Calculated properties

Crystal	Case	Theory	Remark	Result
silicon (100)-(2×1) surface whose dimers each carry one NH2 and one H, with NH2 always on the same side of the row	etch step (*Si)2(*SiH)Si(NH2) + HF(g) + HF(g) → (*Si)2(*SiH)SiF + HF(g) + NH3(g) (HF replacing NH2, with a second HF as the proton's relay), computational cell spanning 1.18 nm² in the surface plane	r²SCAN+rVV10	the saddle covers only a later part of the step	Si-F distance at the transition state (a bond that the reaction forms) 1.67 Å; F-H distance at the transition state (a bond that the reaction forms) 0.94 Å; N-H distance at the transition state (a bond that the reaction forms) 1.02 Å; F-H distance at the transition state (a bond that the reaction breaks, shorter of two) 1.59 Å; F-H distance at the transition state (a bond that the reaction breaks, longer of two) 2.40 Å; scissile Si–N bond length in the transition structure 2.60 Å
hydroxylated (101) face of α-cristobalite (SiO2) bearing 4.9 Q³ silanols per nm²	etch step (*NH)2(*O)SiF + HF(g) → (*NH)2SiF2 + *OH (HF breaking the Si-O back bond; NH in place of two of the site's O neighbours), computational cell spanning 1.63 nm² in the surface plane	r²SCAN+rVV10	-	Si-F distance at the transition state (a bond that the reaction forms) 1.99 Å; O-H distance at the transition state (a bond that the reaction forms) 1.13 Å; scissile F–H bond length in the transition structure 1.24 Å; scissile Si–O bond length in the transition structure 1.79 Å; transition-state imaginary frequency ν‡ (lower limit) 501 cm^-1